First-principles data

[rev-vdW-DF2] Al(C₂H₅)Cl* → Al(C₂H₅)* + Cl* on η2-CuAl(001) (Al/Cu-terminated, axis convention b < c < a): aluminum-chlorine distance in the activated complex (bond being broken) = 3.21 Å, modulus of the imaginary harmonic frequency of the transition structure on a rigid slab = 65 cm^-1, ΔZPE‡ (forward) = -0.01 eV
[rev-vdW-DF2] reaction AlCl* → Al* + Cl* on Al/Rh-terminated RhAl(110) precovered with 8.9 O per nm², slab area 1.01 × 10⁻¹⁴ cm² per cell (remark: the saddle has no imaginary mode on a rigid slab; the surface itself rearranges; the layer rearranges into a higher form than its reference, and a lower one may exist; may include a further rebuilding of the surface): aluminum-chlorine distance in the activated complex (bond being broken) = 3.06 Å, transition-state net Bader charge of the adsorbate = 1.87 e, ΔZPE‡ (forward) = -0.01 eV